According to HSE06@PBE, Ga1 In1 O3 [R-3] has a theoretical band gap of 3.28 eV. As measured, Ga1 In1 O3 (β-Ga2O3 type, C2/m) has a band gap of 3.3 eV (approximate).
According to DFT-PBEsol, Sc2AlP3 [P-6m2] (at 5 GPa) has a theoretical band gap of 0.00 eV.
According to DFT-PBE, MgAgCdSn [F-43m] has a theoretical band gap of 0.00 eV.
According to DFT-PBEsol, Ge1 Si1 Sn1 [Cm] has a theoretical band gap of 0.00 eV.